First-principles data

* Nb1 Re1 Si1(101) surface (Ima2, orthorhombic): r2SCAN surface energy per unit area 2.26 J/m²
* C1 Li1 N1 (Pnma, orthorhombic): r2SCAN bulk modulus B$_0$ 8 GPa
* Sc2NS (R-3m): r2SCAN bulk modulus B$_0$ 147 GPa
* As3 Cd2 Sb1 Sn2(100) surface (C2, monoclinic): r2SCAN+rVV10 surface energy per unit area 0.66 J/m²
* Hf6N5 (C2/m): PBEsol shear modulus 136 GPa, Young's modulus E 346 GPa
* Bi2 K4 Zn1(0001) surface (R$\bar{3}$m, rhombohedral): r2SCAN+rVV10 surface energy per unit area 0.17 J/m²
* Cl7 Mn2 Rb3 (I4/mmm, tetragonal): r2SCAN+DMFT at 600 K with no U on the anions, paramagnetic, at long wavelengths static electronic refractive index (DFT+DMFT) 1.72
* Ti2O(PO4)2 (C2/m): HSE06 lattice thermal conductivity along the most conductive direction at room temperature from the Boltzmann transport equation with HSE06 7.76 W/m·K